crystal; space group; system; theory; mean Fermi velocity vF [×10⁵ m/s]
CaCu5-type Cu5La; P6/mmm; r2SCAN structure; PBEsol; 5.06
BaRh2Si2; P21/c; r2SCAN structure, axes b < c < a; LAK; 3.79
HfPV; Pnma; r2SCAN structure, axes b < a < c; r2SCAN; 3.56
CsCu4Se3; P4/mmm; r2SCAN structure; HSE06; 3.91